DFT results

CdGd3O (space group R-3m)
functional: HSE06
mean density of states in a window of roughly ±0.4 eV centred on E<sub>F</sub>: 0.484 states/eV per atom
largest on-site spin moment: 7.092 μB

HCl (space group Pnma), at 1.5 GPa
functional: HSEsol
electron band mass: 0.44 m_e

Ag<sub>3</sub>AlGa<sub>2</sub>S<sub>6</sub> (space group P31m, trigonal), P31m chemical order, 67% hetero-pairs
functional: HSEsol
lowest photon energy hν with α ≥ 10 μm⁻¹: 2.924 eV
reflectance R at λ = 589 nm: 25.80 %
optical constant n at 589 nm: 3.064
k at 589 nm: 0.005
optical constant n at 193 nm: 2.415
k at 193 nm: 1.819

SnSiO4 (space group Cmmm)
functional: QSGW
computed energy band gap: 5.85 eV

ordered SnCdS<sub>1.5</sub>Te<sub>0.5</sub> (space group P4mm, tetragonal)
functional: r²SCAN
computed energy band gap: 0.00 eV

Ca<sub>4</sub>PdCuZn<sub>2</sub> (space group P-6m2, hexagonal)
functional: BEEF-vdW
mean atomic volume: 29.1 Å^3/atom

PbF<sub>4</sub> (space group I-43m, cubic), at 2 gigapascals
functional: r²SCAN+D3(BJ)
density ρ: 7.204 g/cm^3
observed: PbF4 (I4/mmm) at ambient pressure: density 6.7 g/cm³ (293 K)

SrAg<sub>2</sub>F<sub>8</sub> (space group I422, tetragonal)
functional: PET-MAD-S 1.6 (machine-learned potential)
remark: without LO-TO splitting
highest Γ-point phonon frequency: 576 cm^-1

TaV<sub>4</sub>Mo (space group Cmmm, orthorhombic)
functional: PBEsol
mean density of states in a window of roughly ±0.2 eV centred on E<sub>F</sub>: 1.256 states/eV per atom
Hill-averaged shear modulus G<sub>H</sub>: 62.89 GPa
Hill-averaged Young's modulus: 171.5 GPa
VRH Poisson's ratio: 0.364
longitudinal sound speed in the polycrystalline material: 5.597 km/s
transverse elastic wave velocity in the polycrystal: 2.591 km/s

C<sub>6</sub>H<sub>18</sub>BGaO (space group P2<sub>1</sub>/c, monoclinic), at 1 gigapascals
functional: TM
m<sub>h</sub>* (harmonic average over directions): 3.913 m_e

double perovskite LiLa<sub>2</sub>RuO<sub>6</sub>, +2.4% biaxial strain parallel to (001), zero out-of-plane strain
functional: HSE06
magnetic moment: 0.30 μ_B/atom

2H-SrNiO<sub>3</sub>, under uniaxial strain of -3% in the [1-100] direction
functional: HSE06
computed lowest direct band-gap energy E<sub>dir</sub>: 3.298 eV
m<sub>h</sub>* (harmonic average over directions): 2.197 m_e
elastic strain energy: 5.808 meV per atom
applied uniaxial stress (σ > 0 for tension): -5.303 GPa

MoMnAs (space group P4/nmm, tetragonal), under uniaxial strain of +3% in the [100] direction
functional: r²SCAN
mean density of states in a window of roughly ±0.4 eV centred on E<sub>F</sub>: 0.557 states/eV per atom
largest on-site spin moment: 3.577 μB

Ge<sub>3</sub>S<sub>2</sub>Te<sub>4</sub> (space group P3m1, trigonal), at 3 gigapascals
functional: rev-vdW-DF2
mean density of states in a window of roughly ±0.2 eV centred on E<sub>F</sub>: 0.621 states/eV per atom

BaV2SnO6 (space group P4/mmm)
functional: r²SCAN
ΔE<sub>f</sub>: -2.49 eV/atom

Al5P2As3 (space group I-4m2)
functional: PET-MAD-S 1.6 (machine-learned potential)
softest optical mode frequency at q = 0 (negative if unstable): 79.33 cm^-1

Cu<sub>4</sub>Ni (space group I4/mmm, tetragonal)
functional: PET-OMat-S (machine-learned potential)
ΔE<sub>f</sub>: 0.01 eV/atom

HfTiSi (space group P4/nmm)
functional: r²SCAN
ΔE<sub>f</sub>: -0.77 eV/atom

CeCoNiP<sub>2</sub> (space group P4/nmm, tetragonal)
functional: SevenNet-l3i5 (machine-learned potential)
elastic tensor component C<sub>44</sub>: 62.21 GPa
VRH Poisson's ratio: 0.351
longitudinal sound speed in the polycrystalline material: 5.707 km/s
transverse elastic wave velocity in the polycrystal: 2.733 km/s
Debye temperature derived from elastic moduli: 374.5 K

CrPd<sub>3</sub> (space group I4/mmm, tetragonal), biaxially strained by -0.8% in the (001) plane
functional: PBEsol
mean atomic volume: 14.0 Å^3/atom

Bi<sub>2</sub>RuTiO<sub>6</sub> (space group R-3m, rhombohedral), at 4.5 gigapascals
functional: r²SCAN
remark: doubtful: the gap is so narrow that the bands may be crossed or inverted
computed lowest direct band-gap energy E<sub>dir</sub>: 0.072 eV

Rb<sub>2</sub>Ga<sub>2</sub>As<sub>2</sub>O (space group C2/m, monoclinic), at the lattice parameters of Rb<sub>2</sub>In<sub>2</sub>As<sub>2</sub>O
functional: LDA
computed energy band gap: 0.33 eV

Hf<sub>7</sub>AlC<sub>2</sub>N<sub>2</sub> (space group Pmm2, orthorhombic)
functional: HSE06
computed energy band gap: 0.00 eV

NbFe<sub>2</sub>Au<sub>8</sub> (space group C2/m, monoclinic)
functional: r²SCAN
ΔE<sub>f</sub>: 0.03 eV/atom

Ca<sub>3</sub>SeO<sub>6</sub> (space group R-3, rhombohedral)
functional: LAK
ΔE<sub>f</sub>: -2.40 eV/atom

Ta<sub>2</sub>IrAl<sub>5</sub> (space group C2/m, monoclinic), under uniaxial strain of +1.2% in the [010] direction
functional: HSE06
computed energy band gap: 0.00 eV

CaMg<sub>2</sub>S<sub>3</sub> (space group C2/c, monoclinic)
functional: HSE06
ΔE<sub>f</sub>: -1.80 eV/atom

Ti<sub>4</sub>Pd<sub>3</sub>Pt (space group Fmm2, orthorhombic)
functional: AM05
mean density of states in a window of roughly ±0.2 eV centred on E<sub>F</sub>: 1.162 states/eV per atom

YB2C (space group Pmma)
functional: PET-OMat-S (machine-learned potential)
remark: without LO-TO splitting
highest Γ-point phonon frequency: 1366 cm^-1

AlIn2Se3 (space group P1), +1.2% uniaxial strain along [010]
functional: SevenNet-0+D3(BJ) (machine-learned potential)
elastic strain energy: 0.725 meV per atom
applied uniaxial stress (σ > 0 for tension): 0.682 GPa

ordered Si<sub>0.5</sub>Ge<sub>0.5</sub>S<sub>2</sub> (space group I-4, tetragonal), biaxially strained by -3% in the (100) plane
functional: LDA
m<sub>h</sub>* (harmonic average over directions): 1.040 m_e

KYHfTiO<sub>6</sub> (space group F-43m, cubic)
functional: TASK
computed energy band gap: 3.28 eV